Y2PdGe2 [#127], neutral palladium-on-germanium antisite, 30-atom cell; DFT (PBEsol); DOS within ~0.4 eV of EF: 0.584 states/eV per atom
Nb4Mn4Ni4Al3Ga [#215]; DFT-LDA; DOS within ~0.4 eV of EF: 0.828 states/eV per atom; ΔH_mix relative to NbMnNiAl (F-43m) and NbMnNiGa (F-43m): -0.053 meV atom⁻¹
Zr3Pt5 [#123], hafnium substitutional on zirconium (14-fold site), 1 in 12; DFT (PBEsol); DOS within ~0.4 eV of EF: 0.459 states/eV per atom
SrMg5 [P6/mmm]; r2SCAN+SOC; DOS within ~0.4 eV of EF: 0.549 states/eV per atom